DFT results

[r2SCAN] Sc-site Mo at the [001] symmetric tilt Σ5 (210) boundary in the L1₂ intermetallic Al3Sc, most stable site, solute coverage of 1 atom per 1.12 nm²: shortest Mo-Al distance from the solute = 2.65 Å, Voronoi volume of the Mo solute = 16.4 Å³
[transition-state theory on rev-vdW-DF2//r2SCAN+rVV10] clean TiN(100), bis(ethylcyclopentadienyl)ruthenium adsorbed on a full inhibitor layer of benzenethiol (bound by PhSH → C6H5S* + ½ H2; 2.8 per nm²), 10 Pa gas pressure, 1.78 nm² cell (remark: not checked against measurements; with estimated vibrations): log10 of the equilibrium fractional coverage by the intact molecule, ignoring reactions (250 °C) = -8.2
[r2SCAN] 4H-SiC (space group P63mc), Cl on C's site, on the hexagonal site of C, net spin 1 μB at charge 0 and 0 μB at charge -1 (remark: the carrier changes its orbital on the way; from an extrapolated curve; such barriers missed their lab check, and real ones can be far lower): classical capture barrier from the configuration-coordinate curves (hole capture at charge -1) = 2.13 eV
[r2SCAN + a Boltzmann size-effect model] Pd1 Y1 (space group Cmcm), (111) surface orientation, [1-10] transport direction, no grain boundaries, purely diffuse surface scattering (remark: not checked against measurements; its bulk resistivity comes from a calculation that missed its lab check): square-wire resistivity at 295 K (5 nm wide) = 82.9 μΩ cm, square-wire resistivity at 295 K (10 nm wide) = 53.4 μΩ cm, square-wire resistivity at 295 K (20 nm wide) = 38.8 μΩ cm
[ωB97M-V/SMD//B3LYP-D4 with 12 explicit outer waters and a learned potential's vibrations] aqueous conversion of [In(C2HO4)(H2O)6]²⁺ (capped trigonal prismatic, singlet, ligand bound by 1 carboxyl O, protonated at carboxyl O) to [In(C2HO4)(H2O)4]²⁺ (octahedral, singlet, ligand bound by 2 carboxyl O, protonated at carboxyl O), balanced by liquid water; ligand, in any protonation state: oxalate (remark: not checked against measurements; unsure by about 10 kJ/mol): standard Gibbs energy change at 25 °C = 2.0 kJ/mol
[HSE06 on r2SCAN geometries] amorphous indium-gallium oxide (3:1 In:Ga), In atom (with a share of the trapped electrons; neighbours O at 2.11, 2.13, 2.23, 2.31 and 2.38 Å; nearest metal Ga at 2.78 Å; 1.95 Å from the defect) at an O vacancy (charge 0; the missing O was bonded to 2 In and 1 Ga; nearest metals Ga at 1.6 Å, In at 2.0 Å, In at 2.6 Å, In at 2.9 Å and In at 3.7 Å) (remark: such values missed their lab check, which had only other elements; a learned potential made the glass): quadrupole coupling C_Q of ¹¹⁵In = 278 MHz, field-gradient asymmetry η = 0.53
[LAK on r2SCAN geometries] low-density amorphous InGaZnO4 (4.75 g/cm³), In atom (with a share of the trapped electrons; neighbours O at 2.14, 2.30 and 2.44 Å; nearest metal Zn at 3.24 Å; 3.88 Å from the defect) at interstitial H (charge -1; as a hydroxyl; nearest metals Ga at 2.3 Å, Zn at 2.5 Å, Ga at 2.7 Å, Ga at 2.8 Å and Zn at 3.0 Å) (remark: such values missed their lab check, which had only other elements; a learned potential made the glass; it may ionize in a larger cell; metals trap two of the electrons, and in HSE06 such forms are almost never as stable as charge +1; includes a lasting rearrangement of the glass): quadrupole coupling C_Q of ¹¹⁵In = -273 MHz, field-gradient asymmetry η = 0.73
[transition-state theory on RPBE with r2SCAN+rVV10's prefactor] a single Ir adatom on Cu(110) under 3% of biaxial compression (remark: not checked against measurements; the adatom is metastable, as it's lower once it enters or rearranges the surface; the adatom is partly embedded, or the surface buckles under it): rate per path of hopping in the second easiest direction (25 °C) = 1.2e-27 s⁻¹, rate per path of hopping in the second easiest direction (100 °C) = 1.1e-19 s⁻¹, rate per path of hopping in the second easiest direction (250 °C) = 1.3e-10 s⁻¹, rate per path of hopping in the second easiest direction (400 °C) = 1.4e-05 s⁻¹
[ωB97M-V/C-PCM//B3LYP-D4] HF-induced scission of the B–O bond of the anionic complex [BF2(OH)-OH]⁻ in the aqueous phase, 3 extra explicit H2O, [etchant] = 1 M, dissociative mechanism (remark: this method missed its lab check; no saddle was found, so a constrained structure stands in for it): Gibbs energy of the first transition state relative to the separated reactants (B-O breaks, 25 °C) = 46.9 kJ/mol, Gibbs energy of the second transition state relative to the separated reactants (B-F forms, 25 °C) = 60.0 kJ/mol
[transition-state theory on ωB97M-V//r2SCAN+rVV10] amorphous SiO2 surface bearing 4.1 OH groups per nm², reaction O-H* + GeH4 → O-GeH3* + H2, 10 Pa gas pressure, 1.45 nm² cell (remark: not checked against measurements; one patch of a glass that a learned potential made; the slab has a lower form): log10 of the rate constant of desorption of the gaseous product in s⁻¹ (250 °C) = 12.9
[harmonic transition-state theory on rev-vdW-DF2] decomposition of surface-bound Co(CH2CHCH2)(CO) to surface-bound Co(CH2CHCH2) and CO on silicon-terminated CoSi2(111) (remark: this method missed its lab check on barriers): log10 of the forward rate constant in s⁻¹ (200 °C) = 8.5, log10 of the forward rate constant in s⁻¹ (300 °C) = 9.3, log10 of the forward rate constant in s⁻¹ (400 °C) = 9.8, log10 of the backward rate constant in s⁻¹ (300 °C, per site at unit coverages) = 5.3
[PBE0-D3(BJ)/SMD//B3LYP-D4] acid-mediated hydrolysis of the silicon–fluorine bond by aqueous H3O⁺ on a halogen-etched silicon surface modeled as a Si(SiH3)3–F cluster, 3 additional explicit water molecules, 1 M etchant, direct pathway without adduct formation (remark: this method missed its lab check; the change with temperature is unreliable; a structure keeps a stray imaginary mode; rough, as its top isn't a saddle; probably too high, as the hydronium must stay beside the bond): log10 of the Eyring rate per bond in s⁻¹ (80 °C, 1 mol/L of etchant) = -1.8, log10 of the Eyring rate per bond in s⁻¹ (160 °C, 1 mol/L of etchant) = -0.8